First-principles data

Formula  System  Theory  Remark  Result
bond scission of adsorbed CHCHCH(O)CHCCC that gives CCHCH(O)CHCCC* and H* on ruthenium (10-11)  -  RPBE//rev-vdW-DF2  not checked against measurements  ΔE_rxn (species adsorbed separately) -0.69 eV
bond scission of adsorbed CH3C(O)NCH2 that gives CH3C(O)NCH* and H* on rhodium (111)  -  optB88-vdW//rev-vdW-DF2  not checked against measurements  ΔE_rxn (species adsorbed separately) 0.19 eV
the reaction TiCl4* + H* → TiCl3* + HCl* on Al-terminated Al3Ti(110)  -  r2SCAN+rVV10//rev-vdW-DF2  this method puts whole depositions too far uphill; may include the slab's own magnetism  ΔE_rxn (species adsorbed separately) 1.73 eV
amorphous SiO2 with 4.1 OH per nm²  reaction [C4H9O3P]H* + Hf(NEtMe)4 → [C4H9O3P]Hf(NEtMe)3* + HNEtMe (Hf(NEtMe)4 = tetrakis(ethylmethylamido)hafnium) at a full inhibitor layer of butylphosphonic acid (bound by BuPO3H2 + OH* → PC4H10O3* + H2O; 3.4 per nm²), less one molecule per cell,, 1.45 nm² cell  rev-vdW-DF2//r2SCAN+rVV10  not checked against measurements; a chelated product may be lower; one patch of a glass that a learned potential made; the slab has a lower form  reaction energy from the separated reactants to the adsorbed products -2.35 eV; overall reaction energy, separated reactants to separated products -1.88 eV
amorphous HfO2 with 6.7 OH per nm², carrying the product of O-H* + MoO2Cl2 → O-MoO2Cl* + HCl  reaction MoO2Cl* + H2 → MoHO2* + HCl, 1.19 nm² supercell  optB88-vdW//r2SCAN+rVV10  not checked against measurements; one patch of a glass that a learned potential made  overall reaction energy, separated reactants to separated products 1.25 eV
reaction of adsorbed TaH2 with adsorbed H to form adsorbed TaH and adsorbed H2 on the Si-terminated (10-12) facet of TaSi2  -  r2SCAN+rVV10//rev-vdW-DF2  this method puts whole depositions too far uphill; the surface itself rearranges  ΔE_rxn (species adsorbed separately) 1.05 eV
bond scission of adsorbed HCOO that gives HCO* and O* on molybdenum (110)  -  RPBE//rev-vdW-DF2  not checked against measurements  ΔE_rxn (species adsorbed separately) -1.43 eV
a-Si3N4 with 4.3 NH2/nm² and 4.3 NH/nm²  reaction [C5H7O2]* + Mo(cht)(CO)3 → [C5H7O2]Mo(cht)(CO)2* + CO (Mo(cht)(CO)3 = tricarbonyl(cycloheptatriene)molybdenum) at a full inhibitor layer of acetylacetone (enol) (bound by Hacac + NH2* → C5H7O2* + NH3; 3.4 per nm²), 1.16 nm² supercell  rev-vdW-DF2//r2SCAN+rVV10  not checked against measurements; its edge-sharing tetrahedra may be unusually reactive; one patch of a glass that a learned potential made; the slab has a lower form  reaction energy from the separated reactants to the adsorbed products 0.48 eV; overall reaction energy, separated reactants to separated products 0.64 eV
H-covered Si(001)-2×1, with its top three layers of Ge  reaction H* + H* → H2(g) (recombinative desorption) at neighbouring atoms of two dimers in one row (Ge-H and Ge-H), 2.36 nm² surface cell  rev-vdW-DF2//r2SCAN+rVV10  not checked against measurements; its electronic state is in doubt  ΔE(ads. products), pre-desorption reaction energy 1.37 eV; desorption energy of the gaseous product -0.17 eV
clean Co(0001)  reaction HfCl4 → HfCl3* + Cl*, 0.84 nm² supercell  rev-vdW-DF2//r2SCAN+rVV10  not checked against measurements  reaction energy from the separated reactants to the adsorbed products -1.85 eV
TiN(111), with a full layer of O in the places of the next N, and H on one O in three, carrying the product of O-H* + RuCp2 → O-Ru(C5H5)* + CpH  reaction Ru(C5H5)* + H2 → RuH* + CpH, 0.93 nm² supercell  RPBE//r2SCAN+rVV10  not checked against measurements  overall reaction energy, separated reactants to separated products 2.44 eV; reaction energy from the separated reactants to the separated products, with the surface annealed 2.05 eV
bond scission of adsorbed CHCHCHCHCH that gives CHCHCHCHC* and H* on iridium (111)  -  optB88-vdW//rev-vdW-DF2  not checked against measurements  ΔE_rxn (species adsorbed separately) -0.22 eV
CH2C* + O* → CHC* + OH* step on the (111) surface of Cu  -  optB88-vdW//rev-vdW-DF2  not checked against measurements  ΔE_rxn (species adsorbed separately) -0.16 eV
bare C54-TiSi2(001)  etch step ClF3(g) → ClF (near the surface, with no covalent bond to it) + F (on 1 Si and 1 Ti) + F (on 1 Ti) (ClF3 breaking its Cl-F bond), 1.57 nm² cell  RPBE//r2SCAN+rVV10  not checked against measurements; the surface is metastable, as it has a lower form  energy of reaction, separated reactants to product -6.81 eV
Al(CH3)3* + CuI* → Al(CH3)3I* + Cu* on θ-CuAl2(001) (Al termination)  -  rev-vdW-DF2  this method puts whole depositions too far uphill; the surface itself rearranges  ΔE_rxn (species adsorbed separately) 0.44 eV
amorphous Al2O3 with 7.2 OH per nm²  reaction O-H* + Ru(PhEt)(Et-chd) → O-Ru(PhEt)(Et-chd·H)* (Ru(PhEt)(Et-chd) = (1-ethyl-1,4-cyclohexadiene)(ethylbenzene)ruthenium), 1.11 nm² cell  r2SCAN+rVV10  not checked against measurements; one patch of a glass that a learned potential made; the slab has a lower form  reaction energy from the separated reactants to the adsorbed products -0.38 eV
the reaction Al(acac)(CH3)* → Al(acac)* + CH3* on Al/Co-terminated CoAl(110)  acac: acetylacetonate  RPBE//rev-vdW-DF2  this method puts whole depositions too far uphill; the program warned about an electronic state  ΔE_rxn (species adsorbed separately) -0.73 eV
dissociation AlH2(Me-amd)* → AlH2* + Me-amd* on the Al/Ir-terminated IrAl(110) surface  Me-amd: N,N'-dimethylacetamidinate  r2SCAN+rVV10//rev-vdW-DF2  this method puts whole depositions too far uphill; a bond is so stretched that an adsorbate may be little more than its pieces  ΔE_rxn (species adsorbed separately) 0.98 eV
GaN(0001):H  reaction H* + H* → H2(g) (recombinative desorption) at two neighbouring top atoms (Al-H and Ga-H), 0.75 ML H coverage, 1.05 nm² surface cell  RPBE//r2SCAN+rVV10  not checked against measurements  reaction energy ΔEr to the isolated products 1.79 eV; ΔE(ads. products), pre-desorption reaction energy 1.75 eV; desorption energy of the gaseous product 0.04 eV
the reaction Hf(N(CH3)2)(NH2)* → Hf(N(CH3)2)* + NH2* on Hf/N-terminated HfN(100)  -  rev-vdW-DF2  this method puts whole depositions too far uphill; the program warned about an electronic state  ΔE_rxn (species adsorbed separately) 1.41 eV
(111)-oriented silicon in which every top surface atom carries one H atom  etch step (*Si)Si(OH)3 + H2O2(g) → *Si(OH) + Si(OH)4(g) (H2O2 breaking the last Si-Si back bond; once the site has reacted with 2 H2O), 1.15 nm² surface cell  RPBE//r2SCAN+rVV10  not checked against measurements; may include the relief of strain in an etched pit  overall reaction energy (isolated reactants to isolated products) -5.26 eV
hydroxylated anatase TiO2(001), with 4.7 terminal OH per nm²  reaction O-H* + AlMe3 → O-AlMe2* + CH4 (first ligand exchange), 1.28 nm² cell  RPBE//r2SCAN+rVV10  not checked against measurements; other bonds change too  reaction energy ΔE, separated reactants → separated products -1.81 eV; reaction energy from separated reactants to adsorbed products, before desorption -1.44 eV
clean W(110)  reaction SiH(NMe2)3 → Si(NMe2)3* + H* (SiH(NMe2)3 = tris(dimethylamino)silane) at a full inhibitor layer of (dimethylamino)trimethylsilane (bound by SiMe3(NMe2) → SiC5H14N* + ½ H2; 2.0 per nm²), 1.48 nm² supercell  rev-vdW-DF2//r2SCAN+rVV10  not checked against measurements; a product has no bond to the surface, and might desorb; other bonds change too  reaction energy from the separated reactants to the adsorbed products -1.99 eV
reaction Ni(Cp)* → Ni(cyclo[CCHCHCHCH])* + H* on Al/Ni-terminated NiAl(110) precovered with 3.2 I per nm²  surface cell area 0.94 nm²  optB88-vdW//rev-vdW-DF2  this method puts whole depositions too far uphill  ΔE_rxn (species adsorbed separately) 1.09 eV
fluorinated m-ZrO2(-111) with 18.0 F/nm²  ligand transfer F* + BCl3 → Cl* + BFCl2, which hands Cl to a top Zr atom (originally bonded to 5 F and 3 O; already with 2 Cl in place of as many F), 1.33 nm² surface cell  ωB97M-V//r2SCAN+rVV10  not checked against measurements; a surface atom is also pulled from its site; the starting surface has a lower form; the surface is metastable, as it has a lower form  overall reaction energy, separated reactants to separated products 0.21 eV; reaction energy from the separated reactants to the adsorbed products, before desorption -0.28 eV; product desorption energy 0.48 eV
RuAl(110) with 4.0 Br per nm² on its terrace  etch step *AlBr + *Br → AlBr2(g) (the Al is an adatom, and takes Br from the terrace), 1.00 nm² surface cell  r2SCAN+rVV10  not checked against measurements; other bonds change too; r2SCAN+rVV10's magnetism here may be an artefact  reaction energy with the adsorbed products as the final state 0.11 eV
reaction Ti(cyclo[CCHCHCHCH])* → Ti* + cyclo[CCHCHCHCH]* on Si-terminated TiSi(210) (axes b < c < a)  -  RPBE//rev-vdW-DF2  this method puts whole depositions too far uphill  ΔE_rxn (species adsorbed separately) 1.35 eV
the reaction Si2H6* + F* → SiH3SiH2* + HF* on Ru/Si-terminated CsCl-type RuSi(110)  -  optB88-vdW//rev-vdW-DF2  not checked against measurements; an adsorbate has partly split; a bond is so stretched that an adsorbate may be little more than its pieces  ΔE_rxn (species adsorbed separately) 1.09 eV